Simulation summary

DFT (LDA) gives Zr4Ag (I4/mmm) (remark: doubtful: it includes the strain energy of another functional's geometry) an energy of formation of -0.05 eV/atom. PET-OMAD-S (machine-learned potential) predicts that monoclinic Ag2In2SSe3 (C2) has an energy of formation of -0.38 eV/atom.